Calculated properties

Crystal; Symmetry; Functional; Remark; Formation enthalpy [eV/atom]; experiment
LaScO3; P2/m; rev-vdW-DF2; -; -3.58; -
TaMoCo3Ni3; Pm; DFT-PBE; -; -0.18; -
Zn4S2SeTe; Pmm2; DFT-PBEsol; -; -0.64; -
GeSe; P63/mmc; rVV10; -; -0.19; GeSe (Pnma): formation enthalpy -50.3 kJ/mol (298.15 K, fluorine combustion calorimetry)
SnGeSiN4; Pm; DFT-PBE; doubtful: it includes the strain energy of another functional's geometry; -0.07; -
Ga2B2N3P; Cm; PET-MAD-S 1.6 (machine-learned potential); -; -0.47; -
YGe2SbTe5; P3m1; rev-vdW-DF2; -; -0.47; -
KBiTi2O6; Amm2; SevenNet-0 (machine-learned potential); -; -2.49; -
Ta3Ga; Cmmm; LAK; -; -0.11; -
InGa5Sc2N8; P-42m; DFT-PBEsol; -; -0.73; -
Tl2CdSe2O6; R-3m; DFT-PBE; -; -0.93; -
SnBiBr; P3m1; DFT (LDA); -; -0.24; -
HgCd2SeTe2; I-4m2; PET-OMAD-S (machine-learned potential); -; -0.34; -
Sn2Si3C2Ge3; R3m; SevenNet-l3i5 (machine-learned potential); doubtful: it relaxed to a cell whose proportions differ from the given one's by over 8%; 0.42; -
TiSiC2; P-4m2; r²SCAN+rVV10; -; -0.18; -
W6Ni16Si7; Fm-3m; DFT-PBE; -; -0.38; -
CsKAgLaCl6; F-43m; DFT-r2SCAN; -; -2.10; -
W2GeSi3; C2/m; DFT-PBE; doubtful: it includes the strain energy of another functional's geometry; -0.21; -
HfSnTi2O8; P2; DFT-PBEsol; -; -2.90; -
Sn5C3Ge2; R3m; DFT (LDA); -; 0.71; -
MoC; P63/mmc; DFT-PBEsol; -; -0.07; MoC (simple hexagonal, P-6m2): formation enthalpy -8.4 kJ/mol (298 K)
InAlTe3; Cm; rSCAN; doubtful: it includes the strain energy of another functional's geometry; -0.38; -
Cu5ZnO6; Amm2; RPBE+D3; doubtful: it includes the strain energy of another functional's geometry; -0.47; -
Ga2SeS; P3m1; DFT (LDA); -; -0.63; -